{"formula": "free-standing (-111) slab of monoclinic (P21/c) HfO2 with 6 cation layers", "case": "clean film with 1 Ba on the Hf sublattice and 1 O vacancy per cell (A = 44 Å²), Ba in the cation layer nearest the vacuum", "xc": "r2SCAN on r2SCAN+rVV10 geometries", "remark": "the same calculation in r2SCAN+rVV10 missed its lab check", "segregation energy from the film's middle (negative if favorable) [eV per Ba]": -3.312}
{"formula": "amorphous InGaZnO4 (cooled at 270 K/ps)", "case": "Zn atom (bonded to 5 O; 3.88 Å from the defect) at interstitial H (charge -1; as H on metal; nearest metals Ga at 1.5 Å, Zn at 2.5 Å, In at 2.6 Å, Zn at 2.9 Å and In at 3.3 Å)", "xc": "r2SCAN meta-GGA", "remark": "such values missed their lab check; a learned potential made the glass; usually not the lowest form at this charge", "⁶⁷Zn quadrupole coupling constant (C_Q) [MHz]": 28.8, "η (EFG)": 0.34}
{"formula": "Si(100)-(2×1), with one H on each dimer atom", "case": "band of the bend of SiH bonded to three Si (4 modes per cell) at the reacting site after the step Si-H* + RuCp2 → Si-Ru(C5H5)* + CpH, 1.2 nm² cell", "xc": "r2SCAN+rVV10", "remark": "the product may have lower forms", "harmonic vibrational frequency of the band's lowest mode [cm⁻¹]": 613, "harmonic frequency ω of the band's highest-frequency mode [cm⁻¹]": 653}
{"formula": "diamond-cubic Ge", "case": "antimony-vacancy complex (Sb_Ge–V_Ge), net spin moment: 1 μB for charge -2, 0 μB for charge -3", "xc": "DD-r2SCAN", "remark": "less sure for a partly filled level; depends on the cell's size; such values missed their lab check", "emission FWHM at 0 K for electron capture in charge state -2 [eV]": 0.06, "free-to-bound emission linewidth at 0 K (hole capture in charge state -3) [eV]": 0.05}
{"formula": "amorphous InGaZnO_x (In/Ga/Zn molar ratio 10/1/1)", "case": "O atom (bonded to 4 In; 3.16 Å from the defect) at an O vacancy (charge +2; the missing O was bonded to 4 In; nearest metals In at 2.3 Å, In at 2.4 Å, In at 2.4 Å, In at 2.8 Å and In at 3.4 Å)", "xc": "LAK on r2SCAN geometries", "remark": "such values missed their lab check; a learned potential made the glass", "NQCC C_Q for ¹⁷O [MHz]": -0.66}
{"formula": "reaction HI* + Br* → HBr* + I* on Mo(110) precovered with 6.2 I per nm²", "case": "lateral cell area: 1.12 nm²", "xc": "harmonic transition-state theory on rev-vdW-DF2", "remark": "this method missed its lab check on clean surfaces' barriers; only an estimate, as no saddle converged", "log10(k_f/s⁻¹) at 200 °C, per site at unit coverages": -5.2, "log10(k_f/s⁻¹) at 300 °C, per site at unit coverages": -2.1, "log10(k_f/s⁻¹) at 400 °C, per site at unit coverages": 0.0, "log10 of the reverse rate constant in s⁻¹ at 300 °C, per site at unit coverages": -2.1}
{"formula": "butanal adsorbed on amorphous Si3N4 with 4.3 NH2 and 4.3 NH per nm²", "case": "coverage 0.86 per nm², reacted: its O on 1 Si, 1 of its C on 1 N, inserted into a surface bond, and in the surface 1 Si-N bond opened", "xc": "ωB97M-V//r2SCAN+rVV10", "remark": "not checked against measurements; one small patch, and a learned potential made the glass; the surface is metastable, as it has a lower form; other products may be lower", "adsorption energy of the reacted state relative to the gas-phase molecule (negative if exothermic) [eV]": -1.65}
{"formula": "first intermediate in the aqueous cleavage of the Si-O bond of Si(OH)3-OSn(OH)3 (a cluster model of a silicate of Sn) by F⁻", "case": "3 further explicit waters, etchant at 1 mol/L, associative path; at this point: adduct", "xc": "B3LYP-D4/C-PCM", "interatomic distance r(Si-O) for the bond to the departing group [Å]": 1.703, "Si-F bond length (entering group) [Å]": 1.759, "∠(new bond, bond to LG) [degrees]": 180}
{"formula": "AlH2F* → AlH2* + F* on the Al-terminated Al3Ta(110) surface", "xc": "rev-vdW-DF2", "Al-F bond length in the transition state (breaking bond) [Å]": 2.71, "imaginary frequency of the transition state (magnitude, rigid slab) [cm⁻¹]": 107, "q_ads(TS), net Bader charge [e]": -1.21, "ZPE correction to the forward barrier [eV]": -0.03}
{"formula": "MgO:Be (rock salt, 2 Be_Mg in 16 f.u.)", "case": "one quasi-random cell, (111) film clamped to the lattice of VN, space group P1, pseudocubic axes a ≤ b ≤ c, single domain at 0 K and fixed strain", "xc": "r2SCAN+rVV10 with PBEsol's Born charges and ε∞", "remark": "this method missed its lab check; r2SCAN+rVV10 misses the rise in permittivity seen in real (Be,Mg)O films", "lowest principal static dielectric constant": 8.83, "intermediate principal static dielectric constant": 9.69, "largest principal static dielectric constant": 9.97}
{"formula": "aqueous cleavage of the Sn-O bond of Sn(OH)3-OZn(OH)(H2O)2 (a cluster model of an oxide of In, Ga, Zn or Sn, such as IGZO or ITO) by HF", "case": "plus 3 explicit H2O, etchant conc. 1 M, route beginning with attachment of the incoming group to the metal", "xc": "ωB97M-V/C-PCM//B3LYP-D4", "remark": "this method missed its lab check; includes the metal's uptake of water; the metal may hold too few waters; forms with a further bridge, which can be much lower, were left out", "Gibbs free energy change from the separated reactants to the product complex at 25 °C [kJ mol⁻¹]": -103.3}
{"formula": "neutral Ar atom interacting with a neutral Re atom in vacuum", "case": "lowest state identified, spin-unrestricted SCF", "xc": "scalar-relativistic r2SCAN", "spin-squared expectation value ⟨S²⟩ at 3.5 Å": 8.79}
{"formula": "Pb single atom on defective free-standing 1H-MoS2 monolayer with one missing Mo atom", "case": "adatom at its adsorption site, supercell with 80 sheet atoms", "xc": "HSE06+rVV10 on r2SCAN+rVV10 geometries", "energy of the highest occupied state referenced to the atom-side vacuum level [eV]": -5.60, "bottom empty electronic level, measured from the vacuum level on the side where the atom sits [eV]": -4.78}
{"formula": "decomposition step of surface-bound cyclic CCH2CH2CH(O)CHCH2CH2CH to cyclic CCH(O)CH2CH2CCHCH2CH2 plus adsorbed H on Rh(211)", "xc": "RPBE//rev-vdW-DF2", "remark": "the top lies below the separated reactants or products", "E_a from the adsorbed reactant [eV]": 0.28}
{"formula": "amorphous InGaZnO_x (In/Ga/Zn molar ratio 2/1/1)", "case": "O atom (bonded to 3 In at 2.05 to 2.17 Å), melt-quench model no. 2, without defects", "xc": "r2SCAN meta-GGA", "remark": "such values missed their lab check; a learned potential made the glass", "NQCC C_Q for ¹⁷O [MHz]": -2.22, "η (EFG)": 0.84}
{"formula": "clean TiN(100)", "case": "WF6 adsorbed on a full inhibitor layer of butanethiol (bound by BuSH → C4H9S* + ½ H2; 5.6 per nm²), slab cell with a surface area of 1.78 nm²", "xc": "optB88-vdW//r2SCAN+rVV10", "remark": "not checked against measurements; its electronic state is in doubt; the reference layer relaxed to a lower form", "E_ads of the molecule (negative = bound) [eV]": -0.56}